First-principles data

pristine Co(0001), reaction Ru(dmbd)(CO)3 → Ru(CO)3* + dmbd* (Ru(dmbd)(CO)3 = tricarbonyl(2,3-dimethylbutadiene)ruthenium), lateral cell area: 0.84 nm² by RPBE//r2SCAN+rVV10 (remark: not checked against measurements) => ΔE_rxn (separated reactants → adsorbed products) 0.20 eV
silicon (100)-(2×1) surface with one OH group and one hydrogen atom per dimer and the groups lined up on one side of the row, band of the C-H stretch of CH2 bonded to C and N (the lower in wavenumber of 2 such; one mode per cell) at the reacting site after the step O-H* + Hf(NEtMe)4 → O-Hf(NEtMe)3* + HNEtMe, lateral cell size 1.2 nm² by r2SCAN+rVV10 (remark: the product may have lower forms) => vibrational frequency in the harmonic approximation 2933 cm⁻¹, anharmonic vibrational frequency in the Morse approximation 2795 cm⁻¹, harmonic vibrational frequency upon H-to-D isotopic substitution 2139 cm⁻¹
dissociation of adsorbed CH3CHO into adsorbed CH3CO and adsorbed H on the Ru/Si-terminated (110) surface of CsCl-type RuSi by rev-vdW-DF2 (remark: this method missed its lab check) => activation barrier relative to the adsorbed reactant 0.36 eV, E_TS relative to the gas-phase reactant -0.38 eV
YAl3N4 (Cm), As on N's site, an ordered alloy, on the 2a site with 4 Al neighbours at a mean 2.02 Å by r2SCAN with HSE06 band edges (remark: a lower state may be missing) => maximum stable charge state, q_max 3 e, q_min (lowest stable charge state) 0.00 e
NH2/NH-terminated a-Si3N4 (4.3 NH2 nm⁻², 4.3 NH nm⁻²), etch step (*N)2SiF2 + HF(g) + H2O(g) → (*N)SiF3 + *NH + H2O(g) (HF breaking the Si-N back bond, with H2O as the proton's relay; once the site has reacted with 1 HF), 1.16 nm² slab cell, reaction at the Si with starting bonds of 1.59 and 1.61 Å to F and 1.73 and 1.75 Å to N, of which the 1.73 Å one is cleaved by r2SCAN+rVV10 (remark: one patch of a glass that a learned potential made; one site of one small amorphous model; the surface is metastable, as it has a lower form) => position of the slab's highest filled level prior to reaction, with the vacuum level set to zero -4.89 eV, energy of the lowest unoccupied state of the initial slab, referenced to vacuum -0.87 eV, transition-state shift in the cell's outward dipole moment, referenced to the surface before the step -0.53 e Å, Hirshfeld atomic charge q(Si) of the reacting atom at the TS 0.57 e
clean Si(001)-(2×1) with a top layer of Ge, reaction Ga (second layer) + Ge (top layer) → Ga (top layer) + Ge (second layer) (direct exchange between the top two layers; the two bonded atoms swap places directly, with no adatom or vacancy to help), 2.36 nm² slab cell by HSE06-D3(BJ)//r2SCAN+rVV10 (remark: not checked against measurements; its electronic state is in doubt) => reaction energy -0.38 eV
gas-phase dissociative electron attachment e⁻ + Si(CH2tBu)F3 → SiF3⁻ + CH2tBu by B2GP-PLYP-D3(BJ)//ωB97X-D3(BJ) (remark: not checked against measurements) => thermochemical threshold at 0 K 1.84 eV
second intermediate that forms as the OH⁻ ion splits the Si–N bond of an aqueous SiF3-NHSi(OH)3 cluster used to model Si3N4, 3 further explicit waters, etchant at 1 mol/L, associative path; at this point: adduct by B3LYP-D4/C-PCM => r(Si–N_leaving) 1.786 Å
α-cristobalite SiO2(101) surface with a single-silanol density of 4.9 nm⁻², aniline adsorbed, lateral cell area: 1.63 nm² by HSE06-D3(BJ)//r2SCAN+rVV10 (remark: not checked against measurements) => adsorption energy of the intact molecule, negative when bound -0.91 eV
gas-phase proton-transfer reaction SiH2I2 + HCl → SiHClI2 + H2 by ωB97X-D3(BJ) => entropy change of the reaction at 298 K and 1 bar -19.9 J/(mol K), ZPE contribution to the enthalpy of reaction -8.3 kJ/mol
N on O's site in amorphous In-Ga-Zn oxide (In:Ga:Zn = 2:1:2) by DD-PBE0 (remark: a learned potential made the glass; not checked against measurements, and a related check on crystals missed) => intersite standard deviation of the energy change on filling the oxygen vacancy (per ½N2 consumed, vacant site charge 0, filled site charge -1, ε_F at the CBM) 0.49 eV, intersite standard deviation of the energy change on filling the oxygen vacancy (per ½N2 consumed, vacant site charge +2, filled site charge -1, ε_F at the CBM) 0.80 eV
splitting of adsorbed SiH2I2 into adsorbed SiH2I and one iodine adatom on the silicon-terminated (10-11) plane of hexagonal MoSi2 by optB88-vdW//rev-vdW-DF2 (remark: the same calculation in rev-vdW-DF2 missed its lab check; the surface itself rearranges) => activation barrier relative to the adsorbed reactant 0.41 eV, E_TS relative to the gas-phase reactant -0.32 eV
fluorinated anatase TiO2(101), with 5.2 terminal F and 5.2 bridging F per nm², etch step *TiF2 + HCl(g) → *TiF2-Cl + H (on 1 F) (HCl splitting its H-Cl bond), periodic slab with a lateral area of 1.16 nm² by RPBE//r2SCAN+rVV10 (remark: not checked against measurements) => forward barrier from the adsorbed state 1.38 eV, E(TS) − E(separated reactants) 1.45 eV, overall energy barrier (largest rise from any state to a later one) 1.45 eV
CaF2(111) slab, reaction CaCl* + F* → Ca vacancy + CaFCl(g) at a top Ca atom (originally bonded to 7 F), lateral cell area of 1.52 nm² by r2SCAN+rVV10 (remark: not checked against measurements) => energy to desorb the etch product 6.48 eV
gas-phase dissociative ionization e⁻ + InF3(NHMe2) → InF3 + HNMe2⁺ + 2 e⁻ by B2GP-PLYP-D3(BJ)//ωB97X-D3(BJ) (remark: not checked against measurements) => thermochemical threshold at 0 K 9.91 eV
Ir-on-Ir(111) thermal ALD with the Ir(C2H4)2(acac) half-cycle followed by the H2O2 half-cycle, doses: 10 Pa for 2 s then 100 Pa for 10 s, with 5 s purges, acac: acetylacetonate by a mean-field microkinetic model on rev-vdW-DF2 (worse than guessing on published processes) (remark: this model missed its lab check; the model has no sink for the precursor's carbon, so any that stays limits growth; self-limited growth) => net Ir gain per ALD cycle at a substrate temperature of 200 °C 2.0 atoms/nm², net Ir gain per ALD cycle at a substrate temperature of 300 °C 2.4 atoms/nm²
ZnInGaO4 (R3m), Al on Ga's site, in the growth that favours it most, with chemical potentials relative to the elements of -6.85 eV for Al and -3.76 eV for Ga by r2SCAN with HSE06 band edges (remark: not checked against measurements) => formation energy at the VBM for charge state 0 0.20 eV, defect formation energy with E_F halfway between the VBM and CBM 0.20 eV
the reaction CH3N(CH2)CH3* → CH3N(CH2)CH2* + H* on Al/Rh-terminated RhAl(110) by harmonic transition-state theory on optB88-vdW//rev-vdW-DF2 (remark: the same calculation in rev-vdW-DF2 missed its lab check on barriers) => base-10 logarithm of the forward reaction rate constant in s⁻¹ at 200 °C 4.8, base-10 logarithm of the forward reaction rate constant in s⁻¹ at 300 °C 6.2, base-10 logarithm of the forward reaction rate constant in s⁻¹ at 400 °C 7.1, log10 of the reverse reaction rate per site in s⁻¹ at unit coverages and 300 °C 5.9
dissociation of adsorbed C2H5 into adsorbed CH3CH and H on Mo(321) by rev-vdW-DF2 (remark: not checked against measurements) => reaction energy with each species adsorbed separately -0.06 eV
the reaction CHCHC* + O* → CCHC* + OH* on Ru(0001) by optB88-vdW//rev-vdW-DF2 (remark: the same calculation in rev-vdW-DF2 missed its lab check) => ΔE‡ from the separately adsorbed reactants 1.83 eV
alpha-germanium, substitutional Y impurity, off-centre Y configuration, q = -1, n_def = 1 × 10^20 cm^-3, phonon–electron scattering omitted by HSE06 (partly with r2SCAN force constants) + T-matrix and Boltzmann transport (remark: the same calculation in r2SCAN missed its lab check on dopants that give free carriers; from a small supercell, whose images affect the defect strongly; rough, as an atom is too loosely held to be harmonic) => average mass-only phonon-defect scattering rate at 0.5 THz 0.00053 ns⁻¹, average mass-only phonon-defect scattering rate at 1 THz 0.0099 ns⁻¹, average mass-only phonon-defect scattering rate at 1.5 THz 0.074 ns⁻¹, average mass-only phonon-defect scattering rate at 2 THz 0.68 ns⁻¹, average mass-only phonon-defect scattering rate at 3 THz 1.5 ns⁻¹, average mass-only phonon-defect scattering rate at 4 THz 0.70 ns⁻¹
Zn/Hf co-substituted wurtzite GaN with cation-site fractions of 16.7% Zn and 16.7% Hf, zero stress, single Ga32Zn8Hf8N48 SQS, homogeneous polarization switching via the nonpolar h-BN-like phase by DFT (LDA) (remark: the same calculation in r2SCAN+rVV10 missed its lab check; real films switch at far lower fields) => E_c,int from the path's maximum slope, forward direction 23.8 MV/cm, intrinsic switching field from the maximum slope of the energy path, backward 24.9 MV/cm
B-tantalum pentoxide, Si at an interstitial site, Δμ_i = 0 for all elements, relative to the elemental phases by rev-vdW-DF2 with HSE06 band edges (remark: a lower state may be missing; an unsure finite-size correction; not checked against measurements) => defect formation energy with E_F halfway between the VBM and CBM -4.23 eV, lowest-formation-energy charge state at midgap 4 e
the reaction SiH3Cl* → SiH3* + Cl* on Co/Si-terminated CoSi(100) by rev-vdW-DF2 (remark: not checked against measurements) => reaction energy with each species adsorbed separately -0.06 eV
aqueous cleavage of the Si-H bond of Si(SiH3)3-H (a cluster model of silicon) by water (helped by ethylenediamine), 3 extra explicit H2O, [etchant] = 1 M, associative pathway by PBE0-D3(BJ)/SMD//B3LYP-D4 (remark: this method missed its lab check; the change with temperature is unreliable) => base-10 logarithm of the per-bond Eyring rate in s⁻¹ at 80 °C and an etchant concentration of 1 mol L⁻¹ -0.9
gas-phase ion-pair formation e⁻ + NiCp(allyl) → NiCp⁺ + allyl⁻ + e⁻ by B2GP-PLYP-D3(BJ)//ωB97X-D3(BJ) (remark: not checked against measurements) => thermochemical threshold at 0 K 10.29 eV
the reaction Ta(NH3)I2* → Ta(NH3)I* + I* on N-terminated ε-TaN(10-11) by rev-vdW-DF2 (remark: this method missed its lab check) => activation barrier relative to the adsorbed reactant 0.03 eV
monoclinic hafnium oxide, Co at an interstitial site, total spin moment of 1 μB in the +2 charge state and 2 μB in the +1 charge state by hybrid DFT (HSE06) (remark: a lower electronic state was found; such barriers missed their lab check, and real ones can be far lower) => classical e⁻ capture barrier (CCD curve crossing, q_initial = +2) 0.39 eV, Marcus-theory energy barrier to electron capture, initial charge +2 0.34 eV
amorphous Ga2O3, Ga atom (with a share of the trapped electrons; neighbours O at 1.96, 1.97, 1.98 and 2.17 Å; nearest metal Ga at 2.52 Å; 1.72 Å from the defect) at an O vacancy (charge 0; the missing O was bonded to 3 Ga; nearest metals Ga at 1.3 Å, Ga at 1.7 Å, Ga at 2.4 Å, Ga at 3.3 Å and Ga at 3.7 Å) by LAK on r2SCAN geometries (remark: such values missed their lab check; a learned potential made the glass) => ⁷¹Ga quadrupole coupling C_Q (eQV_zz/h) -17.6 MHz, electric field gradient asymmetry parameter 0.31
wurtzite-structure (B4) CoO(0001) with 5.7 bridging OH per nm², standing in for the native oxide of cobalt, acetic acid adsorbed, 1.40 nm² supercell, gas pressure 10 Pa by transition-state theory on r2SCAN+rVV10 (remark: not checked against measurements) => common logarithm of the fraction of sites occupied by the intact molecule at equilibrium at 250 °C, disregarding reactions -5.6
clean Si0.5Ge0.5(001)-(2×1), reaction PH3(g) → PH2* + H* (dissociative adsorption) at the two atoms of one dimer (bare Si and bare Si), 2.46 nm² slab cell by transition-state theory on rev-vdW-DF2//r2SCAN+rVV10 (remark: r2SCAN+rVV10 missed its lab check on barriers; one random arrangement of the alloy) => common logarithm of the rate constant in s⁻¹ for the adsorbed reactant to cross the barrier at 800 °C 8.9, common logarithm of the rate constant in s⁻¹ for the adsorbed reactant to cross the barrier at 1000 °C 9.5
Cu2O(100) with 5.6 bridging OH per nm² (a model of copper's native oxide), reaction [C6H6N]* + MoCl5 → Cl* + [C6H6N]MoCl4 at a full inhibitor layer of aniline (bound by aniline + OH* → C6H6N* + H2O; 4.2 per nm²), 1.43 nm² cell by optB88-vdW//r2SCAN+rVV10 (remark: not checked against measurements; a surface atom is drawn up, over an unknown barrier; other bonds change too) => ΔE, separated reactants → separated products 0.54 eV